DFT results

At the rev-vdW-DF2//PBE0-D3(BJ) level, the gas-phase reaction CH3NCCH2 → CH2CN + CH3 shows an enthalpy change for the reaction at 298 K of 237.3 kJ/mol.
According to ωB97M-V//ωB97X-D3(BJ), the gas-phase dissociation GaF3(PMe3) → GaF3 + PMe3 (remark: not checked against measurements) has a bond dissociation energy at 0 K of 1.65 eV.
At the ωB97M-V/SMD//B3LYP-D4 level, the first transition state in the aqueous cleavage of the Ge-O bond of Ge(OH)3-OGe(OH)3 (a cluster model of GeO2) by HF2⁻ with NH4⁺ (3 further explicit waters, etchant at 1 mol/L, its parts already together, associative path; at this point: Ge-F forms) shows a Ge(central)–O(leaving) Wiberg index of 0.74, a central Ge atomic charge (IAO) of 1.76 e, an intrinsic atomic orbital (IAO) charge of the departing oxygen of -0.94 e and a Wiberg bond order of the Ge–F bond being formed of 0.16.
According to rev-vdW-DF2//r2SCAN+rVV10, hydroxylated bixbyite Y2O3(111) (3.1 bridging OH per nm²) with adsorbed Si2Cl6 (not dissociated, surface concentration 0.52E14 cm-2) (remark: not checked against measurements; partly dissociated, with a bond stretched by over 18%; at best metastable, as a reacted form is lower in r2SCAN+rVV10) has a ΔE_ads (negative means binding) of -2.43 eV.
At the r2SCAN meta-GGA level, an O atom (bonded to 4 Zn; 3.58 Å from the defect) at an O vacancy holding two H (charge +2; as one H on metal and a hydroxyl; the missing O was bonded to 1 In and 3 Zn; nearest metals Zn at 1.9 Å, Zn at 2.2 Å, In at 2.3 Å, Zn at 2.8 Å and Zn at 3.1 Å) in non-crystalline In-Zn oxide of metal composition In:Zn = 1:5 (remark: not checked against measurements; a learned potential made the glass; without the cell's charged background, about 0.2 eV higher per unit of positive charge; with the core hole its sign may differ) shows an O 1s BE shift (initial state only) vs. mean O BE of the defect-free film of 0.75 eV and an O 1s binding energy shift in the initial-state approximation, relative to the same atom without the defect of 0.37 eV.
At the r2SCAN+rVV10 level, HBr precursor or reactant on an unpassivated monoclinic HfO2(001) surface (coverage 0.95 per nm², reacted: split into Br (on Hf) and H (on O), 1 Br-H bond opened) (remark: not checked against measurements; the surface is metastable, as it has a lower form) shows a reactive adsorption energy relative to the gas-phase molecule (negative = exothermic) of -3.11 eV.
According to transition-state theory on r2SCAN+rVV10, the reaction MoCp2H2 → C10H11Mo* + H* (by C-H scission; MoCp2H2 = bis(cyclopentadienyl)dihydridomolybdenum) at a full inhibitor layer of butanethiol (bound by BuSH → C4H9* + S* + ½ H2; 2.7 per nm²) on bare tungsten(110) (supercell area 1.48 nm², p_gas = 10 Pa) (remark: not checked against measurements; from a constrained structure, not a true saddle; the inhibitors move aside, over an unknown barrier; the top may be a constrained point on the way into the layer; with estimated vibrations) has a base-10 logarithm of the Arrhenius A factor for reaction from the adsorbed precursor state in s⁻¹ at 250 °C of 12.1 and a log10 of the first-order rate constant for reaction of the adsorbed species, in s⁻¹, at 250 °C of 1.0.
At the r2SCAN meta-GGA level, an added chlorine atom in amorphous Ta4N5 (in one cell, at the highest saddle of the easiest endless path, with nearby atoms Ta 2.36, N 2.38, N 2.43, N 2.52, N 2.52, Ta 2.58, Ta 2.63, Ta 2.99 Å away) (remark: a learned potential made the glass; no mode is imaginary here, as the unstable one also moves the host) shows a frequency of the lowest of three localized Cl vibrations with the host held fixed of 86 1/cm, a Cl vibrational frequency (host atoms fixed, middle of three modes) of 306 1/cm and a highest of the three local vibrational mode (LVM) frequencies of Cl in the frozen host of 421 1/cm.
At the HSE06-D3(BJ)//r2SCAN+rVV10 level, the etch reaction LiF(s) + HBr(g) → LiBr(g) + HF(g) of crystalline LiF (Fm-3m) (remark: only r2SCAN+rVV10 has a lab check's verdict) shows a net reaction energy per atom removed of 2.57 eV.
According to PBEsol at r2SCAN's lattice, interstitial H next to a Sr dopant on a Hf site in HfZrO4 (Pc, No. 7) (polar orthorhombic phase, Hf and Zr in alternate (001) planes, charge -3, C1 symmetry, local vibrational mode: the highest of 3) has a harmonic frequency ω of 1411 1/cm.
According to DFT (PBEsol), an isolated Mo adatom on Mo(110) with 0.25 ML of Ga substituted into the surface layer (remark: not checked against measurements; the added element's arrangement is assumed) has a minimum activation energy for surface diffusion by hopping of 1.298 eV and an adatom–substrate atom exchange barrier of 1.036 eV.
At the r2SCAN meta-GGA level, an Au dopant on an In site in InP (net spin moment: 2 μB for charge 0, 1 μB for charge -1) (remark: the spin is unsure; from an extrapolated curve; such barriers missed their lab check, and real ones can be far lower) shows a classical electron capture barrier at charge 0 from the configuration coordinate diagram of 0.72 eV and a height of the crossing point above the initial-state minimum in the configuration coordinate diagram, hole capture at q = -1 of 0.17 eV.
At the r2SCAN meta-GGA level, a Ga atom (bonded to 4 O; 3.75 Å from the defect) at an O vacancy (charge 0; the missing O was bonded to 1 Ga and 2 Zn; nearest metals Zn at 1.6 Å, Ga at 1.6 Å, Zn at 2.2 Å, Zn at 2.6 Å and Ga at 3.3 Å) in amorphous In-Ga-Zn oxide (In:Ga:Zn = 1:3:6) (remark: not checked against measurements; a learned potential made the glass; with the core hole its sign may differ) shows a Ga 1s BE shift (initial state only) vs. mean Ga BE of the defect-free film of -0.40 eV and a Ga 1s binding energy shift in the initial-state approximation, relative to the same atom without the defect of 0.06 eV.
At the ωB97M-V//ωB97X-D3(BJ) level, the gas-phase dissociative electron attachment e⁻ + GeMe3(SiH3) → GeMe2(SiH3) + CH3⁻ (remark: not checked against measurements) shows a thermodynamic threshold energy at 0 K of 3.24 eV.
According to DFT (PBEsol), LaPt2B2C (I4/mmm, No. 139) (r2SCAN lattice parameters and atomic positions) has a ballistic conductance per unit area across the (001) plane of 0.637 ×10¹⁵ S/m², a ballistic conductance per unit area across the (100) plane of 0.536 ×10¹⁵ S/m², a ballistic conductance per unit area across the (110) plane of 0.557 ×10¹⁵ S/m², a ballistic conductance per unit area across the (101) plane of 0.557 ×10¹⁵ S/m² and a ballistic conductance per unit area across the (111) plane of 0.572 ×10¹⁵ S/m².
According to HSE06 on r2SCAN geometries, an O atom (bonded to 1 In and 2 Ga; 2.83 Å from the defect) at interstitial H (charge -1; as H on metal; nearest metals Ga at 1.5 Å, Ga at 2.8 Å, Ga at 3.1 Å, Ga at 3.3 Å and In at 3.4 Å) in non-crystalline In-Ga oxide of metal composition In:Ga = 1:5 (remark: such values missed their lab check; a learned potential made the glass; usually not the lowest form at this charge) has a ¹⁷O NMR quadrupolar coupling parameter C_Q of 4.93 MHz.